Calculated properties

When Ca2Au2AsP in P3m1 (+1.8% shear strain between [0001] and [11-20]) is calculated with DFT (PBEsol), the mean distance to the nearest neighbour is 2.696 Å, the shortest distance from Ca to its first shell of neighbours is 3.105 Å and the longest distance from Ca to its first shell of neighbours is 3.244 Å.
We ran HSE06 hybrid DFT on MgCd₄O₅ in #82 (-2.25% [001] uniaxial strain, lateral dimensions fixed) and found that its mean distance to the nearest neighbour is 2.068 Å, its shortest distance from Cd to its first shell of neighbours is 2.176 Å and its longest distance from Cd to its first shell of neighbours is 2.187 Å.
When Al₂Se₅ in #12 (-3% [010] uniaxial strain, lateral dimensions fixed) is calculated with r2SCAN+D3(BJ), the mean distance to the nearest neighbour is 2.402 Å, the shortest distance from Se to its first shell of neighbours is 2.333 Å and the longest distance from Se to its first shell of neighbours is 2.651 Å.
We ran HSE06 hybrid DFT on Sr₃In₄O₉ in #146 (using the Sr₃Lu₄O₉ cell parameters) and found that its mean distance to the nearest neighbour is 2.248 Å and its mean distance from the In site to its 6 nearest neighbours is 2.230 Å.
We ran r2SCAN meta-GGA on A15 Nb₃Rh (+1% [110] uniaxial strain, lateral dimensions fixed) and found that its mean distance to the nearest neighbour is 2.656 Å, its shortest distance from Nb to its first shell of neighbours is 2.574 Å and its longest distance from Nb to its first shell of neighbours is 3.175 Å.
When Sc₂GaN₃ in #47 (using the Sc₂InN₃ cell parameters) is calculated with DFT (PBEsol), the mean distance to the nearest neighbour is 2.249 Å and the mean distance from the Ga site to its 6 nearest neighbours is 2.260 Å.
When Sn2Pb3Si3 in Cmm2 (+1% biaxial strain in the (001) plane, other dimensions held) is calculated with r2SCAN meta-GGA, the mean distance to the nearest neighbour is 2.614 Å, the shortest distance from Si to its first shell of neighbours is 2.462 Å and the longest distance from Si to its first shell of neighbours is 2.741 Å.
When Au₃SF₂ in #71 (+2.4% [100] uniaxial strain, lateral dimensions fixed) is calculated with r2SCAN+D3(BJ), the mean distance to the nearest neighbour is 2.273 Å, the shortest distance from S to its first shell of neighbours is 2.348 Å and the longest distance from S to its first shell of neighbours is 2.461 Å.
When Sc₆Sn₂C in #225 (using the Sc₆Sn₂O cell parameters) is calculated with r2SCAN meta-GGA, the mean distance to the nearest neighbour is 2.418 Å and the mean distance from the C site to its 6 nearest neighbours is 2.204 Å.
When B2 TiRu in Pm-3m (-4.5% uniaxial strain along [111], other dimensions held) is calculated with r2SCAN meta-GGA, the mean distance to the nearest neighbour is 2.536 Å, the shortest distance from Ti to its first shell of neighbours is 2.536 Å and the longest distance from Ti to its first shell of neighbours is 2.643 Å.
We ran r2SCAN meta-GGA on YO2 in Immm (on the lattice of LaO2) and found that its mean distance to the nearest neighbour is 2.019 Å and its mean distance from the Y site to its 8 nearest neighbours is 2.545 Å.
When WTe2O8 in P-3m1 is calculated with r2SCAN+rVV10 (remark: doubtful), the mean distance to the nearest neighbour is 1.884 Å and the lattice constant c is 4.306 Å.
We ran r2SCAN meta-GGA on TaZrVN3 in P3 (on the lattice of TaNbVN3) and found that its mean distance to the nearest neighbour is 2.047 Å and its mean distance from the Zr site to its first shell of neighbours is 2.153 Å.
When WNb₂ in #2 (using the WMo₂ cell parameters) is calculated with r2SCAN meta-GGA, the mean distance to the nearest neighbour is 2.696 Å and the mean distance from the Nb site to its 8 nearest neighbours is 2.737 Å.
When MgCdZn2Se2S2 in C2 (-2.25% biaxial strain in the (001) plane, other dimensions held) is calculated with HSE06 hybrid DFT, the mean distance to the nearest neighbour is 2.392 Å, the shortest distance from Se to its first shell of neighbours is 2.445 Å and the longest distance from Se to its first shell of neighbours is 2.593 Å.
We ran r2SCAN meta-GGA on BaInP in #156 (using the SrInP cell parameters) and found that its mean distance to the nearest neighbour is 2.822 Å and its mean distance from the Ba site to its 3 nearest neighbours is 3.097 Å.